1. orthorhombic CaSn (Cmcm, No. 63), (100) face, 7.2 Å film: PBE average nearest-neighbor distance 3.063 Å, film thickness (nucleus to nucleus) 4.899 Å, shortest nearest-neighbor distance 2.866 Å
2. LiOsO3 (R-3c), (11-20) surface, 7.6 Å film: PBEsol average nearest-neighbor distance 1.861 Å, film thickness (nucleus to nucleus) 7.574 Å, shortest nearest-neighbor distance 1.751 Å
3. L10 CuNi (P4/mmm, No. 123), (110) face, 10.3 Å film: LDA average nearest-neighbor distance 2.409 Å, film thickness (nucleus to nucleus) 8.612 Å, shortest nearest-neighbor distance 2.375 Å
4. trigonal lead(II) bromide (P-3m1, No. 164), 2D slab, 1 layer: rev-vdW-DF2 average nearest-neighbor distance 3.058 Å, thickness excluding van der Waals radii 3.407 Å, cell length a 4.398 Å
5. zincblende zinc oxide, (110) face, 6.4 Å film: r2SCAN average nearest-neighbor distance 1.904 Å, film thickness (nucleus to nucleus) 4.857 Å, shortest nearest-neighbor distance 1.859 Å
6. orthorhombic CHfN2Ti2 (Imm2, No. 44), (010) face, 6.5 Å film: PBEsol average nearest-neighbor distance 2.099 Å, film thickness (nucleus to nucleus) 4.425 Å, shortest nearest-neighbor distance 2.031 Å
7. tetragonal GeO4Si (P-421m, No. 113), (100) face, 8.7 Å film: PBE average nearest-neighbor distance 1.779 Å, film thickness (nucleus to nucleus) 8.459 Å, shortest nearest-neighbor distance 1.712 Å
8. MgZn3S4 (P3m1), (11-20) surface, 9.6 Å film: PBEsol average nearest-neighbor distance 2.297 Å, film thickness (nucleus to nucleus) 8.255 Å, shortest nearest-neighbor distance 2.235 Å
9. 3R-MoS2 (R3m), sheet, 1 layer: PBE+D3(BJ) average nearest-neighbor distance 2.403 Å, thickness excluding van der Waals radii 3.137 Å, cell length a 3.152 Å
10. orthorhombic SiV (Amm2, No. 38), (010) face, 10.5 Å film: PBE average nearest-neighbor distance 2.486 Å, film thickness (nucleus to nucleus) 8.893 Å, shortest nearest-neighbor distance 2.443 Å
11. marcasite-type ruthenium diarsenide (Pnnm, No. 58), (100) face, 5.5 Å film: PBE average nearest-neighbor distance 2.376 Å, film thickness (nucleus to nucleus) 4.584 Å, shortest nearest-neighbor distance 2.360 Å
12. tetragonal zirconium dioxide (P42/nmc, No. 137), (100) face, 10.8 Å film: PBEsol average nearest-neighbor distance 2.030 Å, film thickness (nucleus to nucleus) 9.407 Å, shortest nearest-neighbor distance 1.998 Å
13. Al5InSb6 (P31m), (10-10) surface, 13.1 Å film: LDA average nearest-neighbor distance 2.648 Å, film thickness (nucleus to nucleus) 11.68 Å, shortest nearest-neighbor distance 2.606 Å
14. rhombohedral Al2As5In3 (R3m, No. 160), (11-20) face, 8.4 Å film: r2SCAN average nearest-neighbor distance 2.527 Å, film thickness (nucleus to nucleus) 7.136 Å, shortest nearest-neighbor distance 2.413 Å
15. Sr2Pb3 (P4/mbm), (100) surface, 16.9 Å film: PBE average nearest-neighbor distance 3.280 Å, film thickness (nucleus to nucleus) 15.37 Å, shortest nearest-neighbor distance 3.104 Å
16. trigonal Mg2O3Zn (P-3m1, No. 164), (10-10) face, 7.7 Å film: LDA average nearest-neighbor distance 1.941 Å, film thickness (nucleus to nucleus) 6.768 Å, shortest nearest-neighbor distance 1.863 Å
17. rhombohedral CClLa2 (R-3m, No. 166), (11-20) face, 7.6 Å film: PBEsol average nearest-neighbor distance 2.549 Å, film thickness (nucleus to nucleus) 5.692 Å, shortest nearest-neighbor distance 2.389 Å
18. rhombohedral Al2GaInP4 (R3m, No. 160), (11-20) face, 7.9 Å film: PBEsol average nearest-neighbor distance 2.359 Å, film thickness (nucleus to nucleus) 6.794 Å, shortest nearest-neighbor distance 2.316 Å
19. NbMoN2 (P-6m2), (11-20) surface, 5.8 Å film: PBEsol average nearest-neighbor distance 2.080 Å, film thickness (nucleus to nucleus) 4.207 Å, shortest nearest-neighbor distance 2.032 Å
20. monoclinic AlAs2Ga (Cm, No. 8), (010) face, 4.0 Å film: PBEsol average nearest-neighbor distance 2.406 Å, film thickness (nucleus to nucleus) 2.538 Å, shortest nearest-neighbor distance 2.402 Å
21. hexagonal InSe2Ta (P-6m2, No. 187), (11-20) face, 6.8 Å film: PBEsol average nearest-neighbor distance 2.618 Å, film thickness (nucleus to nucleus) 5.331 Å, shortest nearest-neighbor distance 2.457 Å
22. Ni2In3, (0001) film, about 10 Å thick, with Ga for the outermost In: LDA average nearest-neighbor distance 2.493 Å, thickness excluding van der Waals radii 8.331 Å, minimum distance d_min from a substitution site to any atom in the rest of the slab 2.378 Å
23. rhombohedral AlInO3 (R3c, No. 161), (11-20) face, 10.3 Å film: r2SCAN average nearest-neighbor distance 1.908 Å, film thickness (nucleus to nucleus) 9.531 Å, shortest nearest-neighbor distance 1.802 Å
24. rocksalt terbium monoselenide (Fm-3m, No. 225), (110) face, 4.1 Å film: PBEsol average nearest-neighbor distance 2.768 Å, film thickness (nucleus to nucleus) 2.384 Å, shortest nearest-neighbor distance 2.768 Å
25. niobium disilicide, (0001) slab, about 9 Å thick, with Ti for the outermost Nb: PBEsol average nearest-neighbor distance 2.562 Å, thickness excluding van der Waals radii 6.587 Å, minimum distance d_min from a substitution site to any atom in the rest of the slab 2.560 Å
26. rhombohedral SbI3 (R-3), sheet, 1 layer: r2SCAN+D3(BJ) average nearest-neighbor distance 3.033 Å, thickness excluding van der Waals radii 3.559 Å, cell length a 7.466 Å
27. cubic Fe2PbRu (Fm-3m, No. 225), (110) face, 4.3 Å film: PBEsol average nearest-neighbor distance 2.528 Å, film thickness (nucleus to nucleus) 3.385 Å, shortest nearest-neighbor distance 2.411 Å
28. rhombohedral MoW3 (R-3m, No. 166), (0001) face, 5.5 Å film: PBE average nearest-neighbor distance 2.553 Å, film thickness (nucleus to nucleus) 3.984 Å, shortest nearest-neighbor distance 2.527 Å
29. monoclinic zinc metasilicate (C2/m, No. 12), (100) face, 5.9 Å film: PBE average nearest-neighbor distance 1.730 Å, film thickness (nucleus to nucleus) 5.922 Å, shortest nearest-neighbor distance 1.647 Å
30. aluminum nitride, (10-10) face, 8.1 Å film: PBE average nearest-neighbor distance 1.836 Å, film thickness (nucleus to nucleus) 6.254 Å, shortest nearest-neighbor distance 1.780 Å
31. rhombohedral gallium telluride (R3m, No. 160), 2D slab, 4 layers: PBE+D3(BJ) average nearest-neighbor distance 2.562 Å, thickness excluding van der Waals radii 29.90 Å, mean interlayer distance 8.298 Å
32. CoAg (P-6m2), (11-20) surface, 5.4 Å film: PBE average nearest-neighbor distance 2.438 Å, film thickness (nucleus to nucleus) 4.359 Å, shortest nearest-neighbor distance 2.212 Å